First-principles data

Q: What does HSE06 hybrid DFT give for Pb2ZnTeO6 (C2/m)?
A: The computed band-gap energy is 2.8 eV.

Task: estimate the r2SCAN+U result for LiLa4CoO8 (C2/m).
Answer: net magnetization 0.0 μB per atom

Q: What does DFT (PBE) give for strontianite (strontium carbonate) (Pnma)?
A: The heat of formation is -2.3 eV/atom.
Experiment gives it a formation enthalpy of -1220.1 kJ/mol (298 K).

Task: estimate the diffusion Monte Carlo on cohesion (with LDA's fixed nodes, against r2SCAN) result for α-tellurium(IV) oxide (P41212).
Answer: cohesive energy correction ΔE_coh from diffusion quantum Monte Carlo -0.16 eV/atom

Q: What does r2SCAN meta-GGA give for NiCu3N (Pm-3m)?
A: The net magnetization is 0.0 μB per atom.

Task: estimate the HSE06 hybrid DFT result for Rb2Pb2O3 (I213).
Answer: computed band-gap energy 2.5 eV

Task: estimate the r2SCAN meta-GGA result for CeRhGe3 (I4mm).
Answer: V/N 20 A^3/atom

Q: What does r2SCAN meta-GGA give for Ca2BN2(N3) (P2/m)?
A: The net magnetization is 0.0 μB per atom.

Q: What does r2SCAN meta-GGA give for Co2TeO6 (P21212)?
A: The highest magnetic moment on any atom is 2.89 μB, the volume magnetization μ_0M is 0.00 T and the energy of the lowest non-ferromagnetic order relative to the ferromagnetic state is -64 meV per magnetic atom.

Task: estimate the HSE06 hybrid DFT result for Cu2B2S3 (C2/m).
Answer: computed band-gap energy 2.8 eV

Task: estimate the r2SCAN meta-GGA result for Cu7S8 (R-3m).
Answer: computed band-gap energy 0.0 eV

Q: What does r2SCAN meta-GGA give for CaO2 (C2/c)?
A: The rigidity modulus is 48 GPa and the Young's modulus (Y) is 123 GPa.

Q: What does r2SCAN meta-GGA give for GdVB4 (Cmmm)?
A: The heat of formation is -0.7 eV/atom.

Q: What does r2SCAN meta-GGA give for CsFeTiO4 (Pmma)?
A: The highest magnetic moment on any atom is 3.52 μB, the volume magnetization μ_0M is 0.00 T and the energy of the lowest non-ferromagnetic order relative to the ferromagnetic state is -322.1 meV per magnetic atom.

Q: What does r2SCAN meta-GGA give for YIr4B4 (P42/nmc) (no spin)?
A: The ρ_calc is 13.93 g/cc, the cohesive energy (E_coh) is 6.93 eV/atom and the electronic DOS g(E_F) is 0.37 per eV per atom.

Task: estimate the r2SCAN meta-GGA result for Cu4Au2O7 (C2).
Answer: ρ_calc 7.90 g/cc and cohesive energy (E_coh) 3.75 eV/atom

Task: estimate the r2SCAN0 result for dilithium carbonate (P63/mcm).
Answer: net magnetization 0.0 μB per atom

Q: What does r2SCAN+rVV10 give for Pd2HgSb2 (P3m1) (spin-paired calculation)?
A: The V/N is 21 A^3/atom.

Task: estimate the DD-r2SCANH with spin-orbit coupling result for InPaF6 (Cmme).
Answer: computed band-gap energy 4.0 eV

Q: What does HSE06 hybrid DFT give for rubidium lead trifluoride (Pnma)?
A: The computed band-gap energy is 5.2 eV.

Task: estimate the r2SCAN meta-GGA result for pentlandite-type Co8FeS8 (remark: the magnetic order is undecided).
Answer: highest magnetic moment on any atom 0.17 μB, volume magnetization μ_0M 0.05 T, unsigned degree of spin polarisation at E_F 30 % and energy of the lowest non-ferromagnetic order relative to the ferromagnetic state 2 meV per magnetic atom

Q: What does r2SCAN meta-GGA give for LiBi (P4/mmm) (spin-paired calculation)?
A: The B_0 is 38 GPa.

Task: estimate the r2SCAN+U fit to orders, Monte Carlo result for RbCo2F7 (P2/c) (transition: Néel).
Answer: antiferromagnetic ordering temperature T_N by total-energy mapping 265 K

Task: estimate the r2SCAN meta-GGA result for Tl4(CO3)F2 (Cm).
Answer: ρ_calc 7.60 g/cc, energy above the convex hull of competing phases 62 meV per atom and cohesive energy (E_coh) 4.05 eV/atom